Calculated properties

At the r²SCAN ΔSCF level, the V_O-Y_Hf complex in tetragonal HfSiO4 (hafnium(IV) silicate) (I41/amd, #141) (charge -1, atom: Hf with 7 O at 2.09 to 2.26 Å, 2.3 Å from the defect) (remark: such values missed their lab check, which had only other elements; the frozen core may make Hf's shifts 10 to 20% too large) shows a Hf 4f BE shift vs. pristine crystal of -0.66 eV, a Hf 4f initial-state CLS vs. defect-free bulk of -0.40 eV and a final-state relaxation contribution to the Hf 4f BE shift from the perfect-lattice value of -0.26 eV.

At the PBEsol ΔSCF on r²SCAN geometries level, Sr on Hf's site next to a vacancy of O in monoclinic HfO2 (P21/c) (charge -2, on the O site with 3 Hf at 2.04 to 2.14 Å, atom: Hf with 6 O at 2.07 to 2.38 Å, 2.0 Å from the defect) (remark: such values missed their lab check, which had only other elements; the frozen core may make Hf's shifts 10 to 20% too large) shows a Hf 4f BE shift vs. pristine crystal of -0.89 eV.